Computed values

crystal  space group  theory  remark  enthalpy of mixing ΔH_mix from the Pm end members NbSnS₃Se and NbSnTe₃Se [meV/atom]
monoclinic NbSnTeS₂Se  #8  r2SCAN+D3(BJ)  doubtful: the cell and its end members may not have kept one structure  30.64
NbSnTe2SSe  Pm  PET-OMat-S (machine-learned potential)  doubtful: it includes the strain energy of another functional's geometry  13.03